Computed values

| Formula | Space group | Case | Functional | Result | experiment |
|---|---|---|---|---|---|
| LuGaO3 | P63/mmc | - | r²SCAN | bulk modulus 192 GPa | - |
| Cu3In2AlO6 | C2/m | - | r²SCAN | electronic permittivity by r2SCAN 5.06 | - |
| Cs₃K₂SnP₃ (cesium potassium tin phosphide) | P2₁/c | - | r2SCAN+rVV10 | bulk modulus 22 GPa | - |
| InPSSi | Cmc2₁ | - | r2SCAN+rVV10 | density 3.76 g/cm³; energy above competing phases 96 meV/atom; cohesive energy 3.88 eV/atom | - |
| ScMg₄Al₃B₁₆ (scandium magnesium aluminum boride) | P6/mmm | (0001) facet | r²SCAN | surface energy 1.91 J/m2 | - |
| Ge₂I₆Pb | R-3 | carriers: holes | HSE06 with spin-orbit coupling where it matters, averaged at 300 K, over all directions | mean hole mass in HSE06 1.20 mₑ | - |
| Al₃N₅SiZn | P222₁ | - | r²SCAN | energy of formation -1.34 eV/atom | - |
| AlB2-type lutetium diboride | - | (11-21) facet | r²SCAN | work function 3.07 eV | - |
| B₁₈KN₂₁ | Pm | - | r2SCAN+rVV10 | bulk modulus 115 GPa | - |
| ZnBe2Te3 | Imm2 | - | r2SCAN+rVV10 | volume 24.2 Å³/atom | - |
| Ag₆Ge₃P₁₂Sn₇ | R3 | - | HSE06 | computed least direct gap 0.78 eV | - |
| MgSSeZn | P3m1 | - | HSE06 | net moment 0.00 μB/atom | - |
| Ni-Ru-Rh compound Ni₄Ru₂Rh | I4/mmm | - | r²SCAN | volume 11.9 Å³/atom | - |
| alpha-iron(III) oxide | R-3c | - | r2SCAN+U | bulk modulus 215 GPa | bulk modulus 228 GPa (hematite, diamond-anvil XRD) |
| Lu₃HfN₄ (lutetium hafnium nitride) | Cmmm | - | r²SCAN | computed band gap 0.00 eV | - |
| Cs₂Mo₃Se₃Te₃W₃ | P-6 | - | r2SCAN+rVV10 | bulk modulus 33 GPa | - |